At the r2SCAN level, the (11$\bar{2}$3) facet of Er1 La3 O6 (No. 148) shows a surface energy of 1.05 J m⁻².

According to the study of doping limits (r2SCAN+rVV10, against HSE06's band edges), Sr1 Te2 Tl2 (No. 164) has an n-type doping limit (E$_{CBM}$ − E$_{F}$) of 0.46 eV and a p-type dopability limit above the valence band edge of -0.36 eV.